At the r²SCAN+rVV10 level, Ti on Al sites at the coincidence-matched interface of bilayer graphene with Al3Sc(111) (interfacial area of 0.87 nm² per solute, 3:16 surface-cell matching, rotated 30°, strains of 1.8% and 1.8% applied to the graphene) (remark: the same calculation in r2SCAN missed its lab check; an idealized interface, with no sites tried inside the graphene) shows an effect of solute on work of separation, per solute atom, Rice-Wang (positive = cohesion-enhancing, negative = embrittling), Al3Sc-side fracture surface carrying the solute of 0.03 eV and a change in Griffith work of interfacial separation due to the solute, per unit area, solute on the Al3Sc free surface after cleavage of 0.01 J m-2.
According to r²SCAN, rhodium at the Σ5 (210)[001] symmetric tilt grain boundary in bcc molybdenum (1 solute atom per 0.89 nm²) (remark: only its sign was checked against measurements; the fracture surfaces are metastable) has a ΔW_sep per solute atom (Rice-Wang), solute at the most stable site of either fracture surface, negative for embrittlement of -0.40 eV and a change in work of separation per area, solute in the most favourable surface site on either side of the fracture of -0.07 J m-2.
According to RPBE, grain-boundary C in bcc W, S3 (112)[1-10] symmetric tilt boundary (1 solute atom per 0.74 nm²) (remark: only its sign in r2SCAN was checked against measurements) has a solute-induced change in the work of separation per solute atom in the Rice-Wang model, solute staying where cleavage leaves it (negative = embrittling) of -0.22 eV.
At the RPBE level, Sn at the Σ13 symmetric tilt grain boundary of hcp Ru with boundary plane (31-40) and tilt axis [0001] (1 solute atom per 0.83 nm²) (remark: only its sign in r2SCAN was checked against measurements; the host has moments that may be an artifact) shows a solute-induced change in the work of separation per solute atom in the Rice-Wang model, solute staying where cleavage leaves it (negative = embrittling) of -1.21 eV.
At the GGA-PBEsol level, interstitial B at a Σ5 (310)[001] symmetric tilt grain boundary in C1-structured NiSi2 (1 solute atom per 0.92 nm²) (remark: not checked against measurements; on the faces it's nearly two separate defects; the fracture surfaces are metastable; the cut leaves faces that lie above the crystal's plain ones) shows a ΔW_sep per solute atom (Rice-Wang), solute at the most stable site of either fracture surface, negative for embrittlement of -0.34 eV.
According to r²SCAN, substitutional Mn on Si sites at the MoSi2(110)/TiN(111) interface (tetragonal MoSi2, N-terminated TiN) (A = 0.71 nm² per solute, coincidence lattice of 4:9 surface meshes, azimuthal rotation 0.1°, TiN strained by 0.9% and 0.6%) (remark: this method missed its lab check; an idealized interface, with no sites tried inside the TiN; the host has moments that may be an artifact; the fracture surfaces are metastable) has an effect of solute on work of separation, per solute atom, Rice-Wang (positive = cohesion-enhancing, negative = embrittling), TiN-side fracture surface carrying the solute of -0.68 eV and a change in Griffith work of interfacial separation due to the solute, per unit area, solute on the TiN free surface after cleavage of -0.15 J m-2.
At the GGA-PBEsol level, zinc at the coincidence-lattice interface of molybdenum (110) with the nitrogen-terminated (111) face of TiN (A = 0.98 nm² per solute, coincidence lattice of 14:13 surface meshes, azimuthal rotation 0.8°, TiN strained by 0.2% and -2.7%) (remark: the same calculation in r2SCAN missed its lab check; an idealized interface, with no sites tried inside the TiN; the fracture surfaces are metastable) shows an effect of solute on work of separation, per solute atom, Rice-Wang (positive = cohesion-enhancing, negative = embrittling), TiN-side fracture surface carrying the solute of -1.40 eV.
According to rev-vdW-DF2, Ag-doped Mo(110)/bilayer graphene coincidence interface (interfacial area of 1.12 nm² per solute, 16:22 surface-cell matching, rotated 6.2°, strains of -0.1% and -2.6% applied to the graphene) (remark: the same calculation in r2SCAN missed its lab check; an idealized interface, with no sites tried inside the graphene) has a change in work of separation per solute atom (Rice-Wang model, solute left on the graphene surface, negative for embrittlement) of 2.08 eV.